DFT results

## Y<sub>3</sub>TaO<sub>7</sub>(100)/InP(110)
r²SCAN+rVV10 with HSE06 band edges results
VBM of Y<sub>3</sub>TaO<sub>7</sub> relative to InP: -2.00 eV
CBM of Y<sub>3</sub>TaO<sub>7</sub> relative to InP: 1.69 eV

## Pnma Sb2S3(100) on P21/c Pb2O3(100)
r²SCAN+rVV10 with HSE06 band edges results
VBM of Sb<sub>2</sub>S<sub>3</sub> relative to Pb<sub>2</sub>O<sub>3</sub>: 1.35 eV
CBM of Sb<sub>2</sub>S<sub>3</sub> relative to Pb<sub>2</sub>O<sub>3</sub>: 1.14 eV

## Ba<sub>2</sub>ZrS<sub>4</sub>(001)/Mg<sub>2</sub>V<sub>2</sub>O<sub>7</sub>(010)
r²SCAN+rVV10 with HSE06 band edges results
VBM of Ba<sub>2</sub>ZrS<sub>4</sub> relative to Mg<sub>2</sub>V<sub>2</sub>O<sub>7</sub>: 2.69 eV
CBM of Ba<sub>2</sub>ZrS<sub>4</sub> relative to Mg<sub>2</sub>V<sub>2</sub>O<sub>7</sub>: -0.170 eV

## TlAsS<sub>2</sub>(001)/MgO(100)
r²SCAN+rVV10 with HSE06 band edges results
VBM of TlAsS<sub>2</sub> relative to MgO: 1.05 eV
CBM of TlAsS<sub>2</sub> relative to MgO: -3.49 eV

## P43212 SiO2(001) on P-1 HfZrO4(001) [baddeleyite (001)]
r²SCAN+rVV10 with HSE06 band edges results
VBM of SiO<sub>2</sub> relative to HfZrO<sub>4</sub>: -0.714 eV
CBM of SiO<sub>2</sub> relative to HfZrO<sub>4</sub>: 1.51 eV

## BaF<sub>2</sub>(111)/monoclinic BiVO<sub>4</sub>(010)
r²SCAN+rVV10 with HSE06 band edges results
VBM of BaF<sub>2</sub> relative to BiVO<sub>4</sub>: -2.49 eV
CBM of BaF<sub>2</sub> relative to BiVO<sub>4</sub>: 3.20 eV

## KDyS<sub>2</sub>(0001)/CaZn<sub>2</sub>As<sub>2</sub>(0001)
r²SCAN+rVV10 with HSE06 band edges results
remark: 4f levels left out
VBM of KDyS<sub>2</sub> relative to CaZn<sub>2</sub>As<sub>2</sub>: 0.195 eV
CBM of KDyS<sub>2</sub> relative to CaZn<sub>2</sub>As<sub>2</sub>: 2.14 eV

## Sb<sub>2</sub>Te<sub>3</sub>(0001)/AlN(11-20)
r²SCAN+rVV10 with HSE06 band edges results
VBM of Sb<sub>2</sub>Te<sub>3</sub> relative to AlN: 1.55 eV
CBM of Sb<sub>2</sub>Te<sub>3</sub> relative to AlN: -3.89 eV

## BaZnO<sub>2</sub>(10-10)/MoSe<sub>2</sub>(0001)
r²SCAN+rVV10 with HSE06 band edges results
VBM of BaZnO<sub>2</sub> relative to MoSe<sub>2</sub>: -0.719 eV
CBM of BaZnO<sub>2</sub> relative to MoSe<sub>2</sub>: 1.86 eV

## La<sub>2</sub>Zr<sub>2</sub>O<sub>7</sub>(110)/AuI(001)
r²SCAN+rVV10 with HSE06 band edges results
VBM of La<sub>2</sub>Zr<sub>2</sub>O<sub>7</sub> relative to AuI: -1.59 eV
CBM of La<sub>2</sub>Zr<sub>2</sub>O<sub>7</sub> relative to AuI: 1.86 eV

## CuAlTe<sub>2</sub>(110)/Mg<sub>2</sub>Sn(110)
r²SCAN+rVV10 with HSE06 band edges results
VBM of CuAlTe<sub>2</sub> relative to Mg<sub>2</sub>Sn: -1.05 eV
CBM of CuAlTe<sub>2</sub> relative to Mg<sub>2</sub>Sn: 1.02 eV

## MgSe<sub>2</sub>(110)/hexagonal MoTe<sub>2</sub>(0001)
r²SCAN+rVV10 with HSE06 band edges results
VBM of MgSe<sub>2</sub> relative to MoTe<sub>2</sub>: -0.714 eV
CBM of MgSe<sub>2</sub> relative to MoTe<sub>2</sub>: 0.743 eV